r2SCAN run on SSnTh (space group P4/nmm, No. 129) finished: intrinsic resistivity at 300 K = 13.2 micro-ohm cm
PBEsol run on Lu2ThS (space group R-3m) finished: intrinsic resistivity at 300 K = 33.6 micro-ohm cm
PBEsol run on AuLuSi (space group P6̄m2, No. 187) finished: intrinsic resistivity at 300 K = 62.4 micro-ohm cm
PBEsol run on ClK₄ (space group P3̄m1, No. 164) finished: intrinsic resistivity at 300 K = 11.8 micro-ohm cm
PBEsol run on Na2Ca2N (space group P-3m1) finished: intrinsic resistivity at 300 K = 7.6 micro-ohm cm
PBEsol run on Ge₄KY (space group P3̄m1, No. 164) finished: intrinsic resistivity at 300 K = 46.7 micro-ohm cm
PBEsol run on Al₂BaH₂ (space group P3̄m1, No. 164) finished: intrinsic resistivity at 300 K = 26.5 micro-ohm cm
r2SCAN run on IrPRb (space group P4/nmm, No. 129) finished: intrinsic resistivity at 300 K = 25.8 micro-ohm cm
r2SCAN run on CsSrAu2Sb2 (space group P-3m1) finished: intrinsic resistivity at 300 K = 23.4 micro-ohm cm
r2SCAN run on SrPt2Cd2 (space group P4/mmm) finished: intrinsic resistivity at 300 K = 11.2 micro-ohm cm
r2SCAN run on B₄CScTi₂ (space group R3̄m, No. 166) finished: intrinsic resistivity at 300 K = 9.8 micro-ohm cm
PBEsol run on CuSnY (space group P6₃mc, No. 186) finished: intrinsic resistivity at 300 K = 21.8 micro-ohm cm
PBEsol run on As₂AuCd₄Rb (space group R3̄m, No. 166) finished: intrinsic resistivity at 300 K = 14.8 micro-ohm cm
r2SCAN run on CsP₂Ru₂ (space group I4/mmm, No. 139) finished: intrinsic resistivity at 300 K = 22.5 micro-ohm cm
PBEsol run on Zr2CuSb3 (space group P-4m2) finished: intrinsic resistivity at 300 K = 43.7 micro-ohm cm
r2SCAN run on Li₂MgSn (space group Fm3̄m, No. 225) finished: intrinsic resistivity at 300 K = 19.4 micro-ohm cm